Computed values

1. Cl8 Hg2 K2 Pd1 in No. 12: HSE06 minimum first-shell coordination distance d_min of K 3.306 Å, maximum distance from K to its first-shell neighbors 4.085 Å
2. Br4 Cl2 K2 Nb1 in No. 12: r2SCAN minimum first-shell coordination distance d_min of K 3.242 Å, maximum distance from K to its first-shell neighbors 3.740 Å